ωB97M-V//PBE0-D3(BJ) gives the gas-phase reaction CuCp(PMe3) → CuCp + PMe3 (remark: this method missed its lab check; unsure, as CCSD(T) disagrees) a G(products) − G(reactants) at 700 K and 1 bar of 100 kJ/mol. r2SCAN on HSE06 geometries predicts that a Cr dopant on a La site (Cr_La) in A-type La₂O₃ (charge -1, spin 2, about C1 symmetry, nucleus: O with 1 Cr at 2.05 Å and 3 La at 2.36 to 2.38 Å, 2.05 Å from the atom with the most spin) (remark: in a test radical the isotropic part was over 25% off the all-electron value) has an isotropic part of the ¹⁷O hyperfine tensor of -0.10 MHz and an anisotropic part b of the ¹⁷O hyperfine interaction (A∥ = a_iso + 2b) of 1.06 MHz.